Computed values

The oxygen interstitial in cubic Mo₃Si (Pm-3n, cubic) (minimum-energy position, for H₂O decomposing to dissolved O and free H₂) was studied in r2SCAN+rVV10 on rescaled r2SCAN geometries (remark: not checked against measurements), where its solution energy without ZPE correction equals 3.00 eV and its ZPE-corrected solution energy (ZPE from r2SCAN) equals 2.80 eV.